Relaxed structures from a DFT study of N on P's site next to a vacancy of P in InP (F-43m)

They can include metastable forms, forms that only their symmetry keeps from distorting, and reference structures, such as a clean host or a free molecule. Many lattices were held, and may come from another functional. Learned potentials proposed many of the starting structures, and made any amorphous part.

A supercell with the defect (32 In, 1 N and 30 P atoms, charge +1), relaxed in r2SCAN:
63
Lattice="0 0 11.8134 0 11.8135 0 -11.8135 0 0" pbc="T T T"
In -8.858 8.903 0.016
In -5.747 0.175 0.174
In -3.082 2.765 0.203
In -8.762 3.256 0.25
P -1.48 10.367 1.448
N -4.355 1.402 1.503
P -10.292 1.541 1.48
P -1.497 4.357 1.47
P -10.348 7.376 1.453
P -4.437 7.373 1.504
P -7.318 10.383 1.47
In -8.792 5.698 2.655
In -3.031 0.057 2.807
In -2.915 5.876 2.925
In -8.861 11.804 2.917
In -5.435 2.477 3.039
In -0.006 2.928 2.984
In -5.941 8.851 2.969
In -0.007 8.867 2.954
P -7.435 7.269 4.302
P -7.336 1.461 4.377
P -1.533 1.45 4.4
P -10.296 4.434 4.367
P -4.413 4.379 4.377
P -1.482 7.374 4.421
P -10.325 10.34 4.419
P -4.434 10.362 4.383
In -0.002 0 5.898
In -2.937 2.934 5.94
In -8.837 2.982 5.876
In -11.786 5.906 5.875
In -5.95 5.885 5.854
In -8.851 8.816 5.851
In -2.96 8.867 5.888
In -5.891 11.791 5.928
P -10.308 1.487 7.387
P -4.443 1.477 7.415
P -7.371 4.422 7.392
P -1.457 4.424 7.391
P -10.332 7.386 7.369
P -4.454 7.362 7.368
P -7.409 10.349 7.386
P -1.481 10.337 7.378
In -8.884 5.895 8.846
In -11.806 8.872 8.85
In -8.811 0.075 8.947
In -11.811 2.943 8.907
In -5.932 2.948 8.904
In -2.973 5.877 8.874
In -5.897 8.904 8.861
In -2.947 11.806 8.872
P -7.416 7.408 10.318
P -1.5 7.39 10.316
P -10.323 10.36 10.333
P -1.527 1.479 10.394
P -4.436 4.347 10.445
P -10.316 4.432 10.371
P -4.447 10.401 10.394
P -7.359 1.606 10.544
In -5.858 6.015 11.718
In -11.773 0.046 11.804
In -0.04 5.901 11.784
In -2.962 8.872 11.791

A supercell with the defect (32 In, 1 N and 30 P atoms, charge +1), relaxed in HSE06:
63
Lattice="0 0 11.8134 0 11.8135 0 -11.8135 0 0" pbc="T T T"
In -8.857 8.906 0.017
In -5.744 0.177 0.177
In -3.085 2.764 0.208
In -8.777 3.247 0.24
P -10.351 7.38 1.448
P -1.48 10.368 1.449
N -4.359 1.406 1.508
P -10.294 1.537 1.484
P -1.499 4.356 1.471
P -4.434 7.375 1.506
P -7.317 10.385 1.47
In -8.804 5.701 2.658
In -3.032 0.058 2.804
In -2.915 5.873 2.928
In -8.859 11.804 2.919
In -5.431 2.472 3.047
In -0.007 2.927 2.985
In -5.943 8.851 2.971
In -0.007 8.867 2.953
P -7.435 7.267 4.302
P -1.533 1.449 4.399
P -7.333 1.457 4.38
P -10.298 4.431 4.369
P -4.41 4.376 4.38
P -1.482 7.374 4.42
P -10.325 10.339 4.418
P -4.435 10.362 4.382
In -2.934 2.931 5.942
In -8.837 2.98 5.876
In -11.786 5.905 5.875
In -5.95 5.884 5.855
In -8.849 8.815 5.851
In -2.959 8.867 5.888
In -5.891 11.788 5.932
In 0 11.812 5.897
P -10.309 1.486 7.388
P -4.442 1.476 7.416
P -7.373 4.422 7.39
P -1.458 4.424 7.39
P -10.332 7.387 7.368
P -4.453 7.362 7.367
P -7.408 10.349 7.386
P -1.481 10.338 7.379
In -8.884 5.895 8.844
In -11.805 8.872 8.85
In -8.81 0.074 8.948
In -5.934 2.947 8.902
In 0 2.942 8.904
In -2.971 5.876 8.873
In -5.896 8.907 8.859
In -2.945 11.806 8.875
P -7.419 7.414 10.314
P -1.502 7.39 10.316
P -10.323 10.361 10.334
P -1.528 1.481 10.396
P -4.436 4.346 10.442
P -10.321 4.435 10.366
P -4.446 10.401 10.396
P -7.357 1.605 10.544
In -5.837 6.038 11.695
In -11.775 0.044 11.805
In -0.043 5.9 11.784
In -2.958 8.874 11.794

A supercell with the defect (32 In, 1 N and 30 P atoms, charge +1), relaxed in PBEsol:
63
Lattice="0 0 11.8134 0 11.8135 0 -11.8135 0 0" pbc="T T T"
In -8.855 8.906 0.014
In -5.74 0.178 0.177
In -3.085 2.765 0.207
In -8.781 3.242 0.225
P -10.354 7.386 1.449
P -1.481 10.368 1.447
N -4.35 1.399 1.505
P -10.294 1.539 1.482
P -1.494 4.357 1.469
P -4.439 7.371 1.503
P -7.315 10.385 1.467
In -8.802 5.716 2.657
In -3.032 0.056 2.808
In -2.915 5.875 2.924
In -8.855 11.804 2.916
In -0.007 2.928 2.985
In -5.941 8.85 2.969
In -0.01 8.872 2.955
In -5.418 2.465 3.058
P -7.437 7.273 4.303
P -1.531 1.449 4.401
P -7.335 1.454 4.385
P -10.295 4.437 4.363
P -4.401 4.38 4.388
P -1.481 7.375 4.42
P -10.322 10.341 4.419
P -4.435 10.361 4.384
In -11.812 -0.001 5.897
In -2.934 2.929 5.944
In -8.835 2.983 5.874
In -11.786 5.906 5.873
In -5.949 5.886 5.854
In -8.849 8.818 5.853
In -2.959 8.866 5.889
In -5.887 11.788 5.934
P -10.306 1.487 7.386
P -4.441 1.476 7.419
P -7.371 4.423 7.39
P -1.459 4.426 7.389
P -10.333 7.387 7.368
P -4.452 7.361 7.368
P -7.407 10.349 7.387
P -1.479 10.338 7.377
In -8.882 5.897 8.844
In -11.806 8.872 8.849
In -8.81 0.072 8.946
In -5.932 2.949 8.904
In -0.002 2.939 8.899
In -2.976 5.874 8.879
In -5.893 8.903 8.861
In -2.944 11.804 8.875
P -7.418 7.413 10.313
P -1.502 7.391 10.316
P -10.324 10.361 10.332
P -1.527 1.481 10.395
P -4.44 4.348 10.446
P -10.324 4.435 10.36
P -4.445 10.401 10.395
P -7.359 1.602 10.54
In -5.874 6.01 11.723
In -11.775 0.045 11.803
In -0.041 5.902 11.783
In -2.965 8.869 11.794

A supercell with the defect (32 In, 1 N and 30 P atoms, charge +1), relaxed in RPBE:
63
Lattice="0 0 11.8134 0 11.8135 0 -11.8135 0 0" pbc="T T T"
In -8.745 3.189 0.137
In -6.132 5.803 0.132
In -5.74 0.148 0.177
In -3.102 2.787 0.177
P -10.334 7.385 1.443
P -1.484 10.353 1.438
N -4.356 1.405 1.491
P -10.268 1.557 1.471
P -1.507 4.361 1.468
P -4.503 7.32 1.474
P -7.313 10.369 1.468
In -8.734 5.783 2.676
In -3.015 0.07 2.799
In -2.932 5.901 2.91
In -8.843 11.808 2.908
In -5.449 2.501 3.021
In -11.802 2.955 2.97
In -11.81 8.875 2.953
In -5.906 8.853 2.97
P -10.257 4.459 4.339
P -7.41 7.307 4.338
P -7.337 1.47 4.377
P -1.512 1.468 4.386
P -4.415 4.392 4.372
P -1.479 7.378 4.412
P -10.316 10.354 4.415
P -4.414 10.377 4.383
In 0 0.01 5.89
In -2.931 2.943 5.928
In -8.827 2.996 5.872
In -11.783 5.909 5.865
In -5.942 5.879 5.868
In -8.851 8.84 5.867
In -2.955 8.868 5.889
In -5.887 11.794 5.928
P -10.306 1.499 7.374
P -4.429 1.48 7.407
P -7.37 4.425 7.404
P -1.47 4.441 7.397
P -10.339 7.395 7.366
P -4.444 7.358 7.372
P -7.384 10.336 7.4
P -1.475 10.342 7.374
In -8.875 5.926 8.849
In -8.817 0.063 8.917
In -0.006 2.943 8.892
In -5.903 2.954 8.901
In -3.01 5.869 8.918
In -5.888 8.869 8.893
In -0.006 8.87 8.856
In -2.941 11.805 8.872
P -1.5 7.379 10.328
P -10.327 10.365 10.325
P -1.527 1.49 10.392
P -10.317 4.442 10.356
P -7.391 7.371 10.355
P -4.437 10.39 10.395
P -7.33 1.556 10.499
P -4.505 4.382 10.499
In -11.776 0.049 11.801
In -0.038 5.893 11.8
In -2.995 8.829 11.805
In -8.845 8.901 11.799
